a-InGaZnO4 model prepared by cooling at 3 K/ps, O atom (bonded to 3 In at 2.06 to 2.10 Å), defect-free, quenched sample 7 by LAK on r2SCAN geometries (remark: such values missed their lab check; a learned potential made the glass) => ¹⁷O quadrupole coupling constant (C_Q) 4.36 MHz